trigonal CsLiNb2O6 [P-3]
functional: r2SCAN+rVV10
theoretical band gap: 4.33 eV